tetragonal cesium gold iodide Cs₃AuI₂ [I4/mmm] by N12 (remark: without LO-TO splitting) => top optical phonon 63 cm⁻¹